- intact Si–Si bond close to the SiO2/Si(001) interface, 0.2 Å into the amorphous SiO2 from interface 2, total charge +1, reaction: Si-H-Si → Si-Si + H on a nearby anion: HSE06 + transition-state theory with a kT/h prefactor (remark: one path at one site in one model; the products have a lower arrangement; not checked against measurements) log10 of the zero-point-corrected reverse rate per second (at 125 °C) -0.7, log10 of the zero-point-corrected reverse rate per second (at 400 °C) 5.1
- oxygen vacancy near the Si4O5N2/Si(001) interface, 4.7 Å into the amorphous Si4O5N2 from interface 1, total charge 0, reaction: among the atoms of Si-Si + H2O, a step that breaks O-H and forms Si-H: r2SCAN + transition-state theory with a kT/h prefactor (remark: one path at one site in one model; a more direct path may be much lower; may include a change elsewhere in the stack; not checked against measurements) log10 of the zero-point-corrected reverse rate per second (at 125 °C) -32.2, log10 of the zero-point-corrected reverse rate per second (at 400 °C) -13.6
- dangling bond on a Ge atom back-bonded to two Ge and one Si, near the interface between SiO2 and unstrained Si0.25Ge0.75(001), 0.5 Å into the Si0.25Ge0.75 from interface 2, total charge 0, reaction: Ge• + H2 → Ge-H + H: r2SCAN+rVV10 + transition-state theory with a kT/h prefactor (remark: one path at one site in one model; the released atom ends up bonded, not free; the same calculation in HSE06 missed its lab check) log10 of the zero-point-corrected reverse rate per second (at 125 °C) 2.5, log10 of the zero-point-corrected reverse rate per second (at 400 °C) 7.0
- near-interfacial V_O in an amorphous HfO2/SiO2 bilayer, both layers amorphous, 0.3 Å into the amorphous HfO2 from interface 1, total charge 0, reaction: the O vacancy + H2 → 2 H on its cations: HSE06 + transition-state theory with a kT/h prefactor (remark: one path at one site in one model; the H2 is bound to the site; not checked against measurements) log10 of the zero-point-corrected reverse rate per second (at 125 °C) -3.9, log10 of the zero-point-corrected reverse rate per second (at 400 °C) 3.2
- regular Si–O bond near the interface between amorphous SiO2 and amorphous La2O3 on top of it, 2.7 Å into the amorphous SiO2 from interface 1, total charge 0, reaction: Si-O + H2O → Si-OH + H-O: HISS + transition-state theory with a kT/h prefactor (remark: one path at one site in one model; more than one step, with one saddle converged; not checked against measurements) log10 of the zero-point-corrected reverse rate per second (at 125 °C) -10.8, log10 of the zero-point-corrected reverse rate per second (at 400 °C) -0.9
- near-interfacial V_O in an amorphous HfO2/InGa3Zn2O8 bilayer, both layers amorphous, 2.6 Å into the amorphous InGa3Zn2O8 from interface 2, total charge +2, reaction: H in the O vacancy + H on a nearby anion → the vacancy + H2: HISS + transition-state theory with a kT/h prefactor (remark: one path at one site in one model; not checked against measurements) log10 of the zero-point-corrected reverse rate per second (at 125 °C) 10.1, log10 of the zero-point-corrected reverse rate per second (at 400 °C) 11.5
- interfacial Ge dangling bond (Si₂Ge back-bonds) at SiO2 on unstrained Si0.75Ge0.25(001), 1.4 Å into the Si0.75Ge0.25 from interface 1, total charge 0, reaction: Ge• + H2 → Ge-H + H: HISS + transition-state theory with a kT/h prefactor (remark: one path at one site in one model; the released atom ends up bonded, not free; an end point may not be fully relaxed; the same calculation in HSE06 missed its lab check) log10 of the zero-point-corrected reverse rate per second (at 125 °C) 3.6, log10 of the zero-point-corrected reverse rate per second (at 400 °C) 7.6
- an N vacancy near the interface of Si3N4 on the polar faces of GaN, 3.4 Å into the amorphous Si3N4 from interface 1, the Ga face, (0001), of GaN against Si3N4, total charge +2, reaction: H in the N vacancy → the vacancy + H on a nearby anion: r2SCAN + transition-state theory with a kT/h prefactor (remark: one path at one site in one model; not checked against measurements) log10 of the zero-point-corrected reverse rate per second (at 125 °C) -7.2, log10 of the zero-point-corrected reverse rate per second (at 400 °C) 1.3
- an O vacancy near the interface of Al2O3 on Ga-terminated GaAs(001), 0.1 Å into the amorphous Al2O3 from interface 1, the upper cation-terminated (001) face of GaAs against Al2O3, total charge +1, reaction: H in the O vacancy → the vacancy + H on a nearby anion: r2SCAN + transition-state theory with a kT/h prefactor (remark: one path at one site in one model; the products have a lower arrangement; not checked against measurements) log10 of the zero-point-corrected reverse rate per second (at 125 °C) 10.0, log10 of the zero-point-corrected reverse rate per second (at 400 °C) 11.4
- near-interfacial V_O in an amorphous Al2O3/In3GaZn2O8 bilayer, both layers amorphous, 6.6 Å into the amorphous In3GaZn2O8 from interface 2, total charge 0, reaction: the O vacancy + H2 → 2 H on its cations: HSE06 + transition-state theory with a kT/h prefactor (remark: one path at one site in one model; the H2 is bound to the site; an end point may not be fully relaxed; may include a change elsewhere in the stack; more than one step, with one saddle converged; not checked against measurements) log10 of the zero-point-corrected reverse rate per second (at 125 °C) -0.9, log10 of the zero-point-corrected reverse rate per second (at 400 °C) 5.0
- near-interfacial V_O in an amorphous HfO2/In3GaZn2O8 bilayer, both layers amorphous, 1.2 Å into the amorphous In3GaZn2O8 from interface 1, total charge +1, reaction: H in the O vacancy → the vacancy + H on a nearby anion: HSE06 + transition-state theory with a kT/h prefactor (remark: one path at one site in one model; the products have a lower arrangement; not checked against measurements) log10 of the zero-point-corrected reverse rate per second (at 125 °C) 5.5, log10 of the zero-point-corrected reverse rate per second (at 400 °C) 8.7
- oxygen vacancy near the a-Al2O3/β-Ga2O3(-201) interface, 3.3 Å into the β-Ga2O3 from interface 1, total charge +1, reaction: H in the O vacancy → the vacancy + H on a nearby anion: HSE06 + transition-state theory with a kT/h prefactor (remark: one path at one site in one model; the products have a lower arrangement; not checked against measurements) log10 of the zero-point-corrected reverse rate per second (at 125 °C) 9.8, log10 of the zero-point-corrected reverse rate per second (at 400 °C) 11.3
- oxygen vacancy near the a-SiO2/a-InGaZnO4 interface (model 2), 1.2 Å into the amorphous InGaZnO4 from interface 1, total charge 0, reaction: the O vacancy + H2 → 2 H on its cations: HSE06 + transition-state theory with a kT/h prefactor (remark: one path at one site in one model; an end point may not be fully relaxed; the products have a lower arrangement; not checked against measurements) log10 of the zero-point-corrected reverse rate per second (at 125 °C) 2.0, log10 of the zero-point-corrected reverse rate per second (at 400 °C) 6.7
- single oxygen vacancy near the interface between (100)-oriented orthorhombic Hf0.5Zr0.5O2 and the amorphous SiO2 beneath it, 5.0 Å into the amorphous SiO2 from interface 1, total charge 0, reaction: Si-Si + a free H atom → Si• + H-Si, or a bridge of H: HSE06 + transition-state theory with a kT/h prefactor (remark: one path at one site in one model; may include a change elsewhere in the stack; not checked against measurements) log10 of the zero-point-corrected reverse rate per second (at 125 °C) -2.3, log10 of the zero-point-corrected reverse rate per second (at 400 °C) 4.2
- Si dangling bond bonded to two Si atoms and one Ge atom near the interface of a HfO2/SiO2 gate stack on strained Si0.5Ge0.5(001), Si0.5Ge0.5 at the in-plane lattice constant of Si, 0.6 Å into the Si0.5Ge0.5 from interface 4, the lower (001) face of Si0.5Ge0.5 against SiO2, total charge 0, reaction: Si• + H2 → Si-H + H: HISS + transition-state theory with a kT/h prefactor (remark: one path at one site in one model; the released atom ends up bonded, not free; more than one step, with one saddle converged; the products have a lower arrangement; the same calculation in HSE06 missed its lab check) log10 of the zero-point-corrected reverse rate per second (at 125 °C) 5.2, log10 of the zero-point-corrected reverse rate per second (at 400 °C) 8.6
- near-interfacial V_O in an amorphous HfO2/InGaZnO4 bilayer, both layers amorphous, 0.7 Å into the amorphous HfO2 from interface 2, total charge 0, reaction: the O vacancy + H2 → 2 H on its cations: HSE06 + transition-state theory with a kT/h prefactor (remark: one path at one site in one model; not checked against measurements) log10 of the zero-point-corrected reverse rate per second (at 125 °C) -0.9, log10 of the zero-point-corrected reverse rate per second (at 400 °C) 5.0
- an O vacancy near the interface of amorphous HfO2 on amorphous In2O3, 2.0 Å into the amorphous HfO2 from interface 1, total charge 0, reaction: the O vacancy + H2 → 2 H on its cations: r2SCAN+rVV10 + transition-state theory with a kT/h prefactor (remark: one path at one site in one model; the H2 is bound to the site; a lower spin state wasn't relaxed; not checked against measurements) log10 of the zero-point-corrected reverse rate per second (at 125 °C) -0.4, log10 of the zero-point-corrected reverse rate per second (at 400 °C) 5.2
- silicon dangling bond back-bonded to three silicon atoms near the interface of Si2N2O with Si(001), 1.0 Å into the Si from interface 2, total charge 0, reaction: Si• + H2 → Si-H + H: LC-ωPBE + transition-state theory with a kT/h prefactor (remark: one path at one site in one model; the released atom ends up bonded, not free; an end point may not be fully relaxed; the path dips below its end; the same calculation in HSE06 missed its lab check) log10 of the zero-point-corrected reverse rate per second (at 125 °C) 3.8, log10 of the zero-point-corrected reverse rate per second (at 400 °C) 7.8
- undercoordinated Si atom with three Si neighbours near the interface of a HfO2/SiO2 stack on Si(001), 0.6 Å into the Si from interface 4, the lower (001) face of Si against SiO2, total charge 0, reaction: Si-H + H2O → Si-OH + H2: HSE06 + transition-state theory with a kT/h prefactor (remark: one path at one site in one model; an end point may not be fully relaxed; more than one step, with one saddle converged; the products have a lower arrangement; not checked against measurements) log10 of the zero-point-corrected reverse rate per second (at 125 °C) -8.7, log10 of the zero-point-corrected reverse rate per second (at 400 °C) 0.4
- near-interfacial V_O in an amorphous HfO2/InGaZn4O7 bilayer, both layers amorphous, 2.9 Å into the amorphous InGaZn4O7 from interface 2, total charge 0, reaction: the O vacancy + H2 → 2 H on its cations: HSE06 + transition-state theory with a kT/h prefactor (remark: one path at one site in one model; not checked against measurements) log10 of the zero-point-corrected reverse rate per second (at 125 °C) -5.6, log10 of the zero-point-corrected reverse rate per second (at 400 °C) 2.2
- near-interfacial V_O in an amorphous Al2O3/InGaZn4O7 bilayer, both layers amorphous, 1.3 Å into the amorphous Al2O3 from interface 2, total charge +2, reaction: H in the O vacancy + H on a nearby anion → the vacancy + H2: HSE06 + transition-state theory with a kT/h prefactor (remark: one path at one site in one model; may include a change elsewhere in the stack; not checked against measurements) log10 of the zero-point-corrected reverse rate per second (at 125 °C) 0.5, log10 of the zero-point-corrected reverse rate per second (at 400 °C) 5.8
- N vacancy near the Si3N4/Al0.25Ga0.75N interface, polar faces of Al0.25Ga0.75N, 1.4 Å into the Al0.25Ga0.75N from interface 1, the metal face, (0001), of Al0.25Ga0.75N against Si3N4, total charge +1, reaction: the N vacancy + H2 → 2 H on its cations: HSE06 + transition-state theory with a kT/h prefactor (remark: one path at one site in one model; not checked against measurements) log10 of the zero-point-corrected reverse rate per second (at 125 °C) -11.5, log10 of the zero-point-corrected reverse rate per second (at 400 °C) -1.3
- a Si dangling bond (backed by two Ge and one O) near the interface of HfO2/SiO2 on Si0.75Ge0.25(001) strained to Si, 0.4 Å into the Si0.75Ge0.25 from interface 4, the lower (001) face of Si0.75Ge0.25 against SiO2, total charge +1, reaction: Si-H → bare Si + H in a nearby bond: HISS + transition-state theory with a kT/h prefactor (remark: one path at one site in one model; the same calculation in HSE06 missed its lab check) log10 of the zero-point-corrected reverse rate per second (at 125 °C) -0.4, log10 of the zero-point-corrected reverse rate per second (at 400 °C) 5.3
- DB_Si (back-bonded to 1 Ge + 1 O + 1 Si) in the near-interface region of SiO2/Si0.5Ge0.5(001) with Si0.5Ge0.5 strained in plane to Si, 0.7 Å into the Si0.5Ge0.5 from interface 2, total charge 0, reaction: Si• + H2O → Si-OH + H: HSE06 + transition-state theory with a kT/h prefactor (remark: one path at one site in one model; the released atom ends up bonded, not free; not checked against measurements) log10 of the zero-point-corrected reverse rate per second (at 125 °C) -1.5, log10 of the zero-point-corrected reverse rate per second (at 400 °C) 4.6
- regular Al-O bond near the interface of Al2O3 on As-terminated In0.5Ga0.5As(001), 1.0 Å into the amorphous Al2O3 from interface 1, the upper As-terminated (001) face of In0.5Ga0.5As against Al2O3, total charge 0, reaction: Al-O + H2O → Al-OH + H-O: RPBE + transition-state theory with a kT/h prefactor (remark: one path at one site in one model; the bonds that change differ from those named; not checked against measurements) log10 of the zero-point-corrected reverse rate per second (at 125 °C) -16.7, log10 of the zero-point-corrected reverse rate per second (at 400 °C) -4.4
- a C dangling bond (backed by three Si) near the interface of SiO2 on the polar faces of 4H-SiC, 0.8 Å into the 4H-SiC from interface 2, the C face, (000-1), of 4H-SiC against SiO2, total charge +1, reaction: C-H → bare C + H in a nearby bond: r2SCAN + transition-state theory with a kT/h prefactor (remark: one path at one site in one model; the same calculation in HSE06 missed its lab check) log10 of the zero-point-corrected reverse rate per second (at 125 °C) 4.7, log10 of the zero-point-corrected reverse rate per second (at 400 °C) 8.3
- oxygen vacancy near the interface of (0001)-oriented Al0.25Ga0.75N with Al2O3, 0.8 Å into the amorphous Al2O3 from interface 1, the Ga face, (0001), of Al0.25Ga0.75N against Al2O3, total charge 0, reaction: the O vacancy + H2 → 2 H on its cations: HISS + transition-state theory with a kT/h prefactor (remark: one path at one site in one model; an end point may not be fully relaxed; more than one step, with one saddle converged; the path dips below its end; the products have a lower arrangement; not checked against measurements) log10 of the zero-point-corrected reverse rate per second (at 125 °C) -0.3, log10 of the zero-point-corrected reverse rate per second (at 400 °C) 5.3
- a Ge dangling bond (backed by two Ge and one O) near the interface of GeO2 on Ge(001), 0.9 Å into the Ge from interface 1, total charge 0, reaction: Ge-H + H′2 → Ge-H′ + HH′: RPBE + transition-state theory with a kT/h prefactor (remark: one path at one site in one model; an end point may not be fully relaxed; more than one step, with one saddle converged; the path dips below its end; not checked against measurements) log10 of the zero-point-corrected reverse rate per second (at 125 °C) -18.7, log10 of the zero-point-corrected reverse rate per second (at 400 °C) -5.6